Calculated properties

With PBEsol+D3(BJ), we obtain for CsKNaAlH6 [F-43m, cubic] an average electron effective mass of 0.38 m_e.

With PBEsol, we obtain for a neutral N vacancy (next to 2 Ge and 1 Si) in Ge3Si3N8 [R3] (28-atom cell) (remark: doubtful: the moment doesn't fit the electron count, so bands are partly filled on this k-mesh) a total magnetic moment per cell of 0.854 μ_B and a largest local magnetic moment (spin contribution) of 0.156 μ_B.

Calculations on the (100) WMo surface [Cmmm, orthorhombic] (t_film = 7.9 Å) with PBEsol yield an average nearest-neighbor distance of 2.641 angstrom, a slab thickness between the outermost nuclei of 6.013 angstrom and a closest atom–atom distance of 2.612 angstrom.

With PBE+D4, we obtain for the (110) surface of LiH [Fm-3m] (9.8 Å film) an ionization energy of 4.3 eV.

With PBEsol, we obtain for S substituting for As in Mg2AsCl [P3m1, trigonal] ((0001) biaxial strain ε∥ = -1.2% (ordered-cell indexing), 1 of 9 sublattice sites) a theoretical max. energy gap near EF of 1.041 eV and a theoretical HOMO-LUMO energy gap ΔEHL of 0.000 eV.

With LDA, we obtain for PtNiGeSi [P4mm] an average DOS within approximately ±0.2 eV of the Fermi level of 0.286 states/eV per atom and an average Fermi velocity of 5.963 10⁵ m/s.

With LDA, we obtain for a (001)-oriented film of MoPt (~10 Å thick ({10-10} of the parent hexagonal lattice), outermost Pt replaced by Ge) a workfunction of 4.9 eV.

Calculations on GeCO4 [Cc, monoclinic] with PBE yield an average volume per atom of 13 Å³ per atom.